{"compound": "rutile TiO2", "space_group": "P42/mnm", "method": "HSE06", "calculated direct band gap [eV]": 3.360, "measured": "smallest direct gap = 3.2 eV (rutile)"}
{"compound": "Sr₂TiRuO₆", "space_group": "P4/mmm, No. 123", "system": "Sc at the Sr position, 1 in 8", "method": "PBE", "substitutional energy [eV]": 1.19}